1. IrAl2 (P-62m), (10-10) surface plane, 12.3 Å film: HISS N(E) within ~0.2 eV of EF 0.242 states/eV per atom
2. V3RuRh4 (Amm2), manganese at the vanadium position (Mn_{V}) (site 1 of 3), 1 in 12: DFT (PBEsol) N(E) within ~0.4 eV of EF 0.978 states/eV per atom, electron spin polarization in an energy window around EF 0.88 %, total magnetic moment per cell 0.213 Bohr magnetons, largest atomic spin magnetic moment 1.709 Bohr magnetons
3. Cd3Hg3SeTe5 (P3m1): DFT (PBEsol) K0 42 GPa
4. Sr5Pb3F (Fmmm): vdW-DF3-opt2 N(E) within ~0.4 eV of EF 0.608 states/eV per atom
5. Sr2Pt3AgGe4 (C222), silicon at the germanium position (SiGe) (site 3 of 3), 1 in 12: r2SCAN meta-GGA a-axis lattice constant 6.277 Å, unit cell dimension b 6.301 Å, c 10.09 Å, mean dopant–neighbour distance over the 5 closest atoms 2.482 Å, volume change per atom -0.505 %
6. TaNb6Co6 (R-3m), (10-11) surface plane, 4.2 Å film: MS-PBEl N(E) within ~0.2 eV of EF 1.014 states/eV per atom, electron spin polarization in an energy window around EF -6.12 %, largest atomic spin magnetic moment 1.028 Bohr magnetons
7. La4Pt3Cu (Pmm2), aluminum at the platinum position (AlPt) (site 3 of 3), 1 in 12: r2SCAN meta-GGA a-axis lattice constant 3.995 Å, unit cell dimension b 4.553 Å, c 11.27 Å, mean dopant–neighbour distance over the 9 closest atoms 3.108 Å, volume change per atom 1.116 %
8. Na2LiCoH6 (P-3m1), (11-20) surface, 10.0 Å film: DFT (PBEsol) IP 4.1 eV
9. SrPd2Ga5 (Immm), Ba substituting for Sr, 1 in 4: DFT (PBEsol) ΔE_sub 0.0 eV
10. PbTe2 (I4/mcm), (100) surface plane, 10.3 Å film: r2SCAN meta-GGA average nearest-neighbor distance ⟨dNN⟩ 2.950 Å, film thickness measured between the outermost atomic centers 8.909 Å, separation of the closest pair of atoms 2.776 Å
11. LaY6LuSi8 (Cm): optB88-vdW N(E) within ~0.4 eV of EF 0.624 states/eV per atom
12. Co2Ni7PtPd2 (I4mm): EAM (force field) volume per atom 12 Å³/atom
13. Li2SrSe2 (P-3m1), neutral strontium vacancy defect (VSr), 30-atom cell: DFT (PBEsol) (remark: doubtful: the moment doesn't fit the electron count, so bands are partly filled on this k-mesh) total magnetic moment per cell 0.530 Bohr magnetons, largest atomic spin magnetic moment 0.042 Bohr magnetons
14. CuAl4 (R-3m), (10-11) surface plane, 7.3 Å film: r2SCAN meta-GGA (remark: doubtful) N(E) within ~0.2 eV of EF 0.303 states/eV per atom
15. Mn2Ge (P-62m): DFT (PBEsol) volume per atom 13 Å³/atom
16. Pd3AgCu3AuIn4 (P3m1): DFT (PBEsol) formation enthalpy -0.2 eV atom⁻¹
17. La2Ni2AsP (P-6m2), neutral nickel vacancy defect (VNi) (next to 3 As), 24-atom cell, from the pure elements: vdW-DF-cx (remark: doubtful: it includes the strain energy of another functional's geometry) energy of formation 0.6 eV
18. TaIrO4 (C2/m), (100) surface plane, 17.8 Å film: HSE06 hybrid DFT theoretical minimum direct band gap 2.504 eV
19. CoAg3Cu2 (C2/m), (100) surface plane, 4.1 Å film: HSE06 hybrid DFT magnetization M 0.3 μ_B/atom
20. In2Ga3PSb4 (Cm), neutral antimony vacancy defect (VSb) (next to 3 Ga and 1 In), 30-atom cell: vdW-DF-cx (remark: doubtful: the moment doesn't fit the electron count, so bands are partly filled on this k-mesh) total magnetic moment per cell 0.556 Bohr magnetons, largest atomic spin magnetic moment 0.067 Bohr magnetons
21. InGaPSb (I212121), S substituting for P, 1 in 8: HSE06 hybrid DFT (remark: doubtful: it includes the strain energy of another functional's geometry) ΔE_sub 0.5 eV
22. Ta9As2Te16 (P1), middle pair: r2SCAN+D3(BJ) (remark: doubtful: the cells may differ in a second way, such as a distortion that only some of them made, so their differences needn't come from the stated change) energy change ΔE on forming the pair from isolated defects 0.183 eV
23. CaY2InN (P4/mmm): HSE06 hybrid DFT formation enthalpy -1.0 eV atom⁻¹
24. Ru2Co3Cu5 (P-6m2), silver at the copper position (AgCu) (site 1 of 3), 6.67% Ag: r2SCAN meta-GGA N(E) within ~0.4 eV of EF 0.672 states/eV per atom, electron spin polarization in an energy window around EF -9.12 %, total magnetic moment per cell 15.58 Bohr magnetons, largest atomic spin magnetic moment 1.846 Bohr magnetons